Computed values

| Compound | Symmetry | Case | Functional | Remark | Result |
|---|---|---|---|---|---|
| tetragonal Rb2Tl4TaNbSe8 | P-42m, No. 111 | - | RS-DDH | - | strong-absorption onset (α = 10 μm⁻¹) 3.327 eV; reflectance R at λ = 589 nm 20.34 %; optical constant n at 589 nm 2.643; extinction coefficient at 589 nm 0.000; optical constant n at 193 nm 1.764; extinction coefficient at 193 nm 1.885 |
| trigonal Hf6GeAs2 | P31m, No. 157 | neutral antisite germanium on the arsenic sublattice, 27-atom supercell | WC | - | N(E) within ~0.4 eV of E_F 0.363 states/eV per atom |
| tetragonal V-Rh-Ga compound VRh2Ga | P4/mmm, No. 123 | ruthenium dopant on a rhodium site, 1 out of 16 | rev-vdW-DF2 | doubtful: it includes the strain energy of another functional's geometry | substitutional energy 0.5 eV |
| trigonal MgZn5S5Te | P3m1, No. 156 | neutral antisite zinc on the magnesium sublattice, 48-atom host supercell, chemical potentials taken from the elemental phases | HSE | - | defect formation energy 1.1 eV |
| orthorhombic magnesium silicon nitride | - | sodium dopant on a magnesium site, 1 out of 8 | HSE | - | substitutional energy 3.9 eV |
| InSb3S6 | P21/m | - | r2SCAN+D3(BJ) | - | directional harmonic mean hole mass ⟨1/m_h*⟩⁻¹ 0.991 m_e |
| monoclinic Cs2TiF4Cl2(010) | C2/m, No. 12 | slab thickness = 10.3 Å | DFT-LDA | - | ionization energy 7.3 eV |
| monoclinic Rh-Ni-In compound Rh5NiIn6(001) | P2/m, No. 10 | slab thickness = 6.8 Å | GGA-PBEsol | - | surface energy per unit area 1.2 J/m² |